Calculations on GeBiSb3Te7 in P3m1, trigonal with LDA yield a volume per atom of 31 Å³/atom. Calculations on CoRuGeSi in Pmn21 with SevenNet-0 (machine-learned potential) yield an E_form of -0.4 eV per atom.